## CsKBe2Br6 (Cm)
DFT-PBEsol results
effective mass of electrons: 0.36 m_0

## Hf3ZrO8 (Pm)
DFT-PBEsol results
directional harmonic mean hole mass ⟨1/mh*⟩⁻¹: 1.052 m_0
G_VRH: 103.5 GPa
modulus of elasticity (Hill average): 273.3 GPa
frequency of the highest optical mode at Γ in the computed cell: 687.0 cm^-1
ΔE_mix vs. Pnma HfO2 and Pnma ZrO2: 0.184 meV atom⁻¹
ν (Hill average): 0.320

## MgO2 (Pa-3), -3% biaxial strain in the (001) plane
PET-OMat-S (machine-learned potential) results
volume per atom: 9.4 A^3/atom

## K2FeGeTe4 (I-42m), +1% uniaxial strain along [001], other dimensions held
SevenNet-l3i5+D3(BJ) (machine-learned potential) results
strain energy per atom: 0.390 meV atom⁻¹
uniaxial normal stress (compression negative): 0.406 GPa

## LuNbO4 (C2/m)
HSE06+BSE results
remark: doubtful
lowest direct exciton binding energy: 0.805 eV
spectral position of the lowest-energy bright exciton: 4.484 eV
index of refraction at 589 nm (excitons included): 2.118

## Zn5S2Se2Te (R3m)
DFT-r2SCAN results
volume per atom: 22.5 A^3/atom

## Be2Zn3CdSe2Te4 (C2), -2% uniaxial strain along [100]
PBEsol0 results
calculated minimum direct band gap: 2.621 eV

## BaAg2TiF8 (P2/m), -1.5% biaxial strain in the (100) plane
PBEsol+U results
volume per atom: 15.1 A^3/atom